Q: What does DFT-r2SCAN give for V4ZnC2As (P-6m2)?
A: The ε_1 at 633 nm is -0.46 and the dielectric loss factor ε″ at 633 nm wavelength is 20.

Q: What does r2SCAN+U give for CrV2O6 (Pc)?
A: The G-modulus is 76.0 GPa, the Young's modulus of elasticity is 199 GPa, the Poisson's ratio is 0.31, the volumetric mass density is 4.64 g/cm³, the bulk modulus of elasticity is 169 GPa and the universal anisotropy index (5G_V/G_R + K_V/K_R − 6) is 1.6.

Q: What does r2SCAN+rVV10 give for Ag2Ba3P4Zn2 (P-3m1)?
A: The occupation n_5p per Ba atom is 6.0, the Ba 5p-band center vs. E_F (occupied states) is -13.84 eV, the occupation n_4d per Ag atom is 9.8, the Ag 4d-band center vs. E_F (occupied states) is -5.42 eV, the occupation n_3d per Zn atom is 10 and the Zn 3d-band center vs. E_F (occupied states) is -7.71 eV.

Q: What does DFT-HSE06 give for Ca2Rh2AsP (Pmc21)?
A: The theoretical VBM–CBM gap is 0.00 eV.

Task: estimate the DFT-r2SCAN result for IrLaO6Y (P-31c).
Answer: theoretical VBM–CBM gap 0.66 eV

Task: estimate the DFT-r2SCAN result for AlP2Pd7Te2 (I4/mmm).
Answer: Pd 4d partial density of states at the Fermi level per eV per Pd atom 0.14, Al 3p partial density of states at the Fermi level per eV per Al atom 0.19, P 3p partial density of states at the Fermi level per eV per P atom 0.29, Te 5s partial density of states at the Fermi level per eV per Te atom 0.022 and Te 5p partial density of states at the Fermi level per eV per Te atom 0.56

Q: What does r2SCAN+rVV10 shifted to the HSE06 gap give for Rb4BrCl3 (Cmmm)?
A: The E_onset (direct absorption, α = 1/μm) is 5.98 eV, the theoretical offset of the absorption onset above the band gap is 0.09 eV, the E_onset (direct absorption, α = 10/μm) is 6.87 eV, the coefficient of direct absorption for 589 nm light is 0.00 per μm and the limiting efficiency of a 0.5-micrometre-thick solar cell based on the direct absorption spectrum is 0.0 %.

Q: What does r2SCAN+rVV10 give for Nb8PtS20 (C2/m)?
A: The elastic constant C11 is 62.3 GPa, the elastic constant C12 is 19.3 GPa, the elastic constant C13 is 30.2 GPa, the elastic constant C22 is 177 GPa, the elastic constant C23 is 21.7 GPa and the elastic constant C33 is 64.1 GPa.

Q: What does DFT-r2SCAN give for In2PaTaO8 (Cmmm)?
A: The E(VB) − E(VB−1) is 0.00 eV.

Q: What does DFT-HSE06 give for Co5MnSe8 (F-43m)?
A: The theoretical smallest valence-to-conduction band separation at the same k-point is 1.74 eV.

Q: What does DFT-r2SCAN give for Na4O8Pd3 (R-3m)?
A: The Pd–O nearest-neighbor distance is 2.02 angstrom and the Na–O nearest-neighbor distance is 2.22 angstrom.

Q: What does DFT-r2SCAN give for AgCu2Mg3Y3 (P-62m)?
A: The electric field gradient V_zz at Cu is 2.72 ×10²¹ V/m², the η_Q(Cu) is 0.00, the Cu quadrupolar coupling constant C_Q (absolute value) is 14.5 MHz, the highest Cu NQR frequency is 7.24 MHz, the electric field gradient V_zz at Ag is 1.98 ×10²¹ V/m² and the η_Q(Ag) is 0.00.

Task: estimate the r2SCAN+U shifted to the HSE06 gap result for MnIn2TiO6 (R3).
Answer: theoretical offset of the absorption onset above the band gap 0.44 eV, E_onset (direct absorption, α = 10/μm) 3.41 eV, coefficient of direct absorption for 589 nm light 0.00 per μm and limiting efficiency of a 0.5-micrometre-thick solar cell based on the direct absorption spectrum 4.0 %

Task: estimate the DFT-r2SCAN result for Ce2O2Sn (I4/mmm).
Answer: N(E_F) 0.46 per eV per atom

Task: estimate the DFT-r2SCAN result for Ag4InMg5 (P4/mmm).
Answer: atomic volume 18.9 A^3/atom

Task: estimate the DFT-r2SCAN result for dhcp Al (P6_3/mmc).
Answer: N(E_F) 0.35 per eV per atom